r2SCAN run on TiPt5Ga in P4/mmm finished: ρ = 16.53 g cm⁻³, formation energy ΔE_cp relative to the most competing phases = -10 meV per atom, cohesive energy = 5.93 eV atom⁻¹, electronic DOS g(E_F) = 0.34 per eV per atom
r2SCAN+rVV10 run on SbAsTe3 in C2/m finished: ρ = 6.19 g cm⁻³, formation energy ΔE_cp relative to the most competing phases = 0 meV per atom, cohesive energy = 2.74 eV atom⁻¹
r2SCAN run on CaCu5-type ThNi5 finished: ρ = 10.63 g cm⁻³, formation energy ΔE_cp relative to the most competing phases = -56 meV per atom, cohesive energy = 5.21 eV atom⁻¹, electronic DOS g(E_F) = 0.78 per eV per atom
r2SCAN run on Sc3TaN4 in Pm-3m finished: ρ = 7.04 g cm⁻³, formation energy ΔE_cp relative to the most competing phases = 56 meV per atom, cohesive energy = 6.87 eV atom⁻¹, electronic DOS g(E_F) = 0.20 per eV per atom
r2SCAN run on BaCdGeTe4 in Ama2 finished: ρ = 5.25 g cm⁻³, formation energy ΔE_cp relative to the most competing phases = 7 meV per atom, cohesive energy = 3.11 eV atom⁻¹
HSE06 run on Pb7Ni8ZrI8O48 in C2 finished: ρ = 6.56 g cm⁻³, formation energy ΔE_cp relative to the most competing phases = 5 meV per atom
r2SCAN run on Li2Sm2Zn15 in R-3m finished: ρ = 7.18 g cm⁻³, formation energy ΔE_cp relative to the most competing phases = -7 meV per atom, electronic DOS g(E_F) = 0.36 per eV per atom
r2SCAN+rVV10 run on Ag16Hg7MnSn8Se8S24 in Cm finished: ρ = 5.78 g cm⁻³, formation energy ΔE_cp relative to the most competing phases = 35 meV per atom, cohesive energy = 3.16 eV atom⁻¹
r2SCAN run on V2Si in Pnma finished: ρ = 5.41 g cm⁻³, formation energy ΔE_cp relative to the most competing phases = 40 meV per atom, cohesive energy = 5.21 eV atom⁻¹, electronic DOS g(E_F) = 0.25 per eV per atom [experiment: V2Si (phase not stated): density 5.48 g/cm³ (288 to 298 K)]
r2SCAN+U+rVV10 run on Ga2VO4 in Imma finished: ρ = 5.82 g cm⁻³, formation energy ΔE_cp relative to the most competing phases = 43 meV per atom, electronic DOS g(E_F) = 0.05 per eV per atom
r2SCAN run on SmAuPb in P63/mmc finished: ρ = 12.00 g cm⁻³, formation energy ΔE_cp relative to the most competing phases = 180 meV per atom, electronic DOS g(E_F) = 0.40 per eV per atom
r2SCAN run on yttria in R-3 finished: ρ = 5.00 g cm⁻³, formation energy ΔE_cp relative to the most competing phases = 29 meV per atom, cohesive energy = 7.19 eV atom⁻¹ [experiment: Y2O3 (Ia-3): cohesive energy 6.92 eV per atom; Y2O3 (cubic, Mn2O3 type, Ia-3): density 5.01 g/cm³ (X-ray cell dimensions)]